V11ReB8 (P2/m) was studied in PBE, where its net magnetic moment μ equals 0.00 μ_B/atom. Within LDA, Co<sub>2</sub>La<sub>2</sub>O<sub>3</sub>Se<sub>2</sub> (I4/mmm, No. 139) (alternating spin-up and spin-down (101) planes) is found to have a net magnetic moment μ of 0.00 μ_B/atom. Within PBEsol, MoNi<sub>2</sub>Sn (Fm-3m, No. 225) ((001) biaxial strain, ε<sub>∥</sub> = +1.5%, ε<sub>⊥</sub> = 0) is found to have a net magnetic moment μ of 0.29 μ_B/atom. Within LDA, Co<sub>2</sub>NiS<sub>2</sub>Sn<sub>2</sub> (C2/m, No. 12) ((001) biaxial strain, ε = -2.25%) is found to have a net magnetic moment μ of 0.00 μ_B/atom. FeMn<sub>6</sub>Ni<sub>7</sub> (P4/mmm, No. 123) was studied in PW91, where its net magnetic moment μ equals 2.17 μ_B/atom. Within PBE+U, ZnCr2O4 (I41/amd) is found to have a net magnetic moment μ of 0.00 μ_B/atom. PtSiV (F-43m, No. 216) (fixed VRuSi cell) was studied in PBE, where its net magnetic moment μ equals 0.32 μ_B/atom. Ba<sub>2</sub>NbO<sub>6</sub>Ru (P4/mmm, No. 123) was studied in SCAN, where its net magnetic moment μ equals 0.00 μ_B/atom. F<sub>4</sub>MnNa (P2<sub>1</sub>/c, No. 14) was studied in PBE+U, where its net magnetic moment μ equals 0.67 μ_B/atom. FeNaO<sub>6</sub>Y<sub>2</sub> (R-3, No. 148) (uniaxial [0001] strain of +3%, laterally clamped) was studied in PBEsol+U, where its net magnetic moment μ equals 0.30 μ_B/atom. Ca<sub>4</sub>Fe<sub>9</sub>O<sub>17</sub> (C2, No. 5) was studied in r²SCAN, where its net magnetic moment μ equals 0.47 μ_B/atom. BCFe (P-6m2, No. 187) was studied in r²SCAN, where its net magnetic moment μ equals 0.95 μ_B/atom.